| formula | system | functional | remark | result |
|---|---|---|---|---|
| the reaction Al(N(CH3)2)(hfac)* → Al(N(CH3)2)* + hfac* on Al/Cu-terminated θ-CuAl2(101) | hfac: hexafluoroacetylacetonate | RPBE//rev-vdW-DF2 | this method puts whole depositions too far uphill; the surface itself rearranges | reaction energy with each species adsorbed separately 1.44 eV |
| amorphous La2Hf2O7 | reaction La-O + HCl → La-Cl + H-O of one molecule with one La-O bond, lowest found in a search over such bonds | PBE0-D3(BJ) on r2SCAN+rVV10 geometries | the same calculation in r2SCAN+rVV10 missed its lab check on reaction energies; a learned potential made the glass; the search is unsure in glasses with a metal; the attacked bond doesn't fully break; the energy may include a settling of the glass | energy of reaction from the separated gas molecule and glass, negative when energetically favored -2.44 eV |